DFT results

| crystal | symmetry | case | functional | remark | result |
|---|---|---|---|---|---|
| SnGe4Si | Pm | neutral Si-on-Sn antisite (next to 4 Ge), 24-atom cell | DFT (PBEsol) | - | near-Fermi-level density of states (DOS, window half-width ≈ 0.4 eV) 0.075 states/eV per atom |
| intermetallic TiCo4Cu | No. 216 | neutral Ti-on-Cu antisite, 24 atoms/cell | DFT (LDA) | - | near-Fermi-level density of states (DOS, window half-width ≈ 0.4 eV) 1.374 states/eV per atom; spin polarization near the Fermi level -37.23 %; net magnetic moment of the simulation cell (spin only) 11.26 Bohr magnetons; largest atomic spin magnetic moment 0.841 Bohr magnetons |
| Y5S7 | C2/m | neutral S vacancy (site 4 of 4), 36-atom cell | HSE12 | - | near-Fermi-level density of states (DOS, window half-width ≈ 0.4 eV) 0.125 states/eV per atom |
| intermetallic Fe3Al | No. 225 | Hf substitutional on Al, 1/8 substitution | r2SCAN+rVV10 | - | near-Fermi-level density of states (DOS, window half-width ≈ 0.4 eV) 0.712 states/eV per atom; spin polarization near the Fermi level -49.31 %; net magnetic moment of the simulation cell (spin only) 58.83 Bohr magnetons; largest atomic spin magnetic moment 2.725 Bohr magnetons |
| intermetallic Ca3Pt2In3 | No. 157 | - | hybrid DFT (HSE06) | - | near-Fermi-level density of states (DOS, window half-width ≈ 0.4 eV) 0.451 states/eV per atom |
| AlB2-type ZrB2 | - | - | WC | - | near-Fermi-level density of states (DOS, window half-width ≈ 0.4 eV) 0.109 states/eV per atom |
| intermetallic La3Ir2 | No. 148 | Gd substitutional on La (14-fold site), 1/18 substitution | HISS | - | near-Fermi-level density of states (DOS, window half-width ≈ 0.4 eV) 0.584 states/eV per atom; spin polarization near the Fermi level -3.90 %; net magnetic moment of the simulation cell (spin only) 6.056 Bohr magnetons; largest atomic spin magnetic moment 7.144 Bohr magnetons |
| intermetallic LaCu2Zn2 | No. 139 | - | r2SCAN-L | - | near-Fermi-level density of states (DOS, window half-width ≈ 0.4 eV) 0.656 states/eV per atom |
| Ti3Pd | Pm-3n | Cu substituting for Pd, 1 in 8 | DFT (r2SCAN) | - | near-Fermi-level density of states (DOS, window half-width ≈ 0.4 eV) 1.226 states/eV per atom |
| Ti4SiC2S | No. 187 | neutral Si vacancy, 32 atoms/cell | DFT (PBEsol) | - | near-Fermi-level density of states (DOS, window half-width ≈ 0.4 eV) 0.407 states/eV per atom |
| calcium nickel copper germanide Ca2Ni4CuGe3 | No. 115 | neutral Ni vacancy (site 1 of 3), 30 atoms/cell | rMS-RPBEl | - | near-Fermi-level density of states (DOS, window half-width ≈ 0.4 eV) 0.593 states/eV per atom |
| intermetallic Ru2RhAl3 | No. 164 | - | r2SCAN+D3(BJ)-ATM | - | near-Fermi-level density of states (DOS, window half-width ≈ 0.4 eV) 0.522 states/eV per atom |
| 1T'-TaTe2 | No. 12 | P substitutional on Te (site 2 of 3), 1/18 substitution | HSE06+D3(BJ) | doubtful: the cells may differ in a second way, such as a distortion that only some of them made, so their differences needn't come from the stated change | near-Fermi-level density of states (DOS, window half-width ≈ 0.4 eV) 0.272 states/eV per atom |
| intermetallic CuPb2 | No. 225 | - | SOGGA | doubtful | near-Fermi-level density of states (DOS, window half-width ≈ 0.4 eV) 0.576 states/eV per atom |
| tantalum tungsten molybdenum phosphide Ta2W2Mo3P7 | No. 156 | Hf substitutional on W (site 1 of 2), 1/8 substitution | hybrid DFT (HSE06) | - | near-Fermi-level density of states (DOS, window half-width ≈ 0.4 eV) 0.266 states/eV per atom |
| MAX-phase Mo2GaC | - | Ag substitutional on Mo, x_Ag = 6.25% | HISS | - | near-Fermi-level density of states (DOS, window half-width ≈ 0.4 eV) 0.371 states/eV per atom |